DFT results

| Formula | Space group | Case | Theory | Remark | Result | experiment |
|---|---|---|---|---|---|---|
| wurtzite magnesium selenide | P63mc, hexagonal | - | DSH | - | theoretical largest spacing between adjacent energy levels near the Fermi level 4.635 eV; theoretical occupied-unoccupied gap 4.635 eV | MgSe (zincblende, F-43m): band gap 4.0 eV |
| KLaIn2Cl6 | R3 | Se substituting for Cl (site 2 of 2), 1 in 18 | hybrid DFT (HSE06) | - | theoretical largest spacing between adjacent energy levels near the Fermi level 2.196 eV; theoretical occupied-unoccupied gap 0.980 eV; total spin magnetic moment of the cell 1 μ_B; largest atomic spin magnetic moment 0.334 μ_B | - |
| monoclinic Cd5B3O9Cl | Cm, monoclinic | neutral boron vacancy (site 2 of 2), 36-atom host supercell | hybrid DFT (HSE06) | - | theoretical largest spacing between adjacent energy levels near the Fermi level 2.882 eV; theoretical occupied-unoccupied gap 2.882 eV; total spin magnetic moment of the cell 1 μ_B; largest atomic spin magnetic moment 0.372 μ_B | - |
| CrGaSe3 | Cc | Ti substituting for Cr, 1 in 6 | r2SCAN+rVV10 | - | theoretical largest spacing between adjacent energy levels near the Fermi level 0.278 eV; theoretical occupied-unoccupied gap 0.277 eV | - |
| monoclinic manganese tetrachloride | P2/c, monoclinic | neutral chlorine self-interstitial, 30-atom host supercell | r2SCAN+rVV10 | - | theoretical largest spacing between adjacent energy levels near the Fermi level 0.470 eV; theoretical occupied-unoccupied gap 0.470 eV | - |
| monoclinic ordered Sn0.25Ge0.75O2 | C2, monoclinic | - | r2SCAN0 | - | theoretical largest spacing between adjacent energy levels near the Fermi level 5.749 eV; theoretical occupied-unoccupied gap 5.749 eV | - |
| rhombohedral RbLi2BiCl6 | R-3, rhombohedral | lead atom occupying a bismuth lattice site, 1/4 substitution | DFT (r2SCAN) | - | theoretical largest spacing between adjacent energy levels near the Fermi level 3.345 eV; theoretical occupied-unoccupied gap 0.358 eV | - |
| orthorhombic CrAlSe3 | Cmc21, orthorhombic | neutral chromium self-interstitial, 30-atom host supercell | hybrid DFT (HSE06) | doubtful | theoretical largest spacing between adjacent energy levels near the Fermi level 0.603 eV | - |
| tetragonal ordered Sc0.375Ga0.375Al0.25N | P-4, tetragonal | - | sX-LDA | - | theoretical largest spacing between adjacent energy levels near the Fermi level 3.793 eV; theoretical occupied-unoccupied gap 3.793 eV | - |
| monoclinic V2Si2O7 | C2/m, monoclinic | boron atom occupying a silicon lattice site, 1/6 substitution | GAM | - | theoretical largest spacing between adjacent energy levels near the Fermi level 0.825 eV; theoretical occupied-unoccupied gap 0.017 eV | - |
| trigonal Bi2Sb4Se3Te6 | P3m1, trigonal | neutral bismuth vacancy (next to 3 Se and 3 Te), 45-atom host supercell | HLE17 | - | theoretical largest spacing between adjacent energy levels near the Fermi level 0.213 eV; theoretical occupied-unoccupied gap 0.000 eV | - |
| rock-salt strontia | Fm-3m, cubic | rhodium atom occupying a strontium lattice site, 1/27 substitution | r2SCAN+D3(BJ)-ATM | - | theoretical largest spacing between adjacent energy levels near the Fermi level 1.390 eV; theoretical occupied-unoccupied gap 0.000 eV | undoped SrO (Fm-3m): band gap 5.8 eV |